Formula, Symmetry, Functional, Result
KAu, Pm-3m, HSE06, calculated band gap E_g 0.0 eV
skutterudite Sn3Ir2Se3, -, r²SCAN, mean Bader charge on tin atoms 0.92 e; mean Bader charge on iridium atoms -0.54 e; mean Bader charge on selenium atoms -0.56 e
Hf2NbGa2, P4/mbm, r²SCAN, absolute value of the nuclear quadrupole coupling constant of niobium 49.5 MHz; highest-frequency Nb NQR line 8.25 MHz; main component V_zz of the EFG tensor at Ga -3.84 ×10²¹ V/m²; asymmetry parameter of the electric field gradient at Ga 0.49; absolute value of the nuclear quadrupole coupling constant of gallium 15.9 MHz; highest-frequency Ga NQR line 8.24 MHz
La3Fe4CmO12, Pm, r²SCAN+U, local magnetic moment on Cm 6.41 μ_B
Ag2Cr3TaS8, R-3m, r²SCAN, elastic modulus c11 127 GPa; elastic modulus c12 69.2 GPa; elastic modulus c13 62.2 GPa; elastic modulus c33 133 GPa; elastic modulus c44 26.9 GPa; elastic modulus c14 7.9 GPa
Ca3Ru2Zn9, Immm, r²SCAN, volume-specific absorption cross-section σ_abs/V of a small sphere in H₂O (400–700 nm) 19 μm²/μm³; volume-specific absorption cross-section σ_abs/V of a small sphere in H₂O (700–1350 nm) 4.2 μm²/μm³
Cu3AmS3, P-31m, r²SCAN, mean Bader charge on copper atoms 0.50 e; mean Bader charge on americium atoms 1.56 e; mean Bader charge on sulfur atoms -1.02 e
K4Pd(PO4)2, C2/m, r²SCAN, shortest P–O distance 1.52 Å; shortest Pd–O distance 2.05 Å; shortest K–O distance 2.67 Å